Calculated properties

Within DFT-r2SCAN, the (210) surface of pyrite-type PtBi2 (Pa-3) is found to have a specific surface energy of 0.69 J m⁻².
Y₂GaAs (yttrium gallium arsenide) (#63) was studied in DFT-r2SCAN, where its shear modulus equals 49 GPa and its modulus of elasticity equals 121 GPa.
Within DFT-r2SCAN, BaCdOSe (Cmcm) is found to have an atomic volume of 23.2 Å^3/atom.
Ba₂OTe (#129) was studied in AFQMC on cohesion (with the RPA's size correction), where its AFQMC cohesive energy equals 4.66 eV per atom and its correlation share of E_coh equals 34 %.